hybrid DFT (HSE06) predicts that strontium thioaluminate in I422 has a bulk modulus B0 of 37 GPa.
PET-MAD-S 1.6 (machine-learned potential) gives Cu2HgSiSSe3 in Cm a bulk modulus B0 of 64 GPa.